DFT results

Task: estimate the DFT-PBEsol result for the (001) surface of dicobalt carbide (space group Pnnm, orthorhombic) (film 7.1 angstroms in thickness).
Answer: net magnetic moment 0.33 μB per atom

Task: estimate the DFT (LDA) result for the (001) surface of oP10-chromium tetraboride (film 4.2 angstroms in thickness).
Answer: net magnetic moment 0.23 μB per atom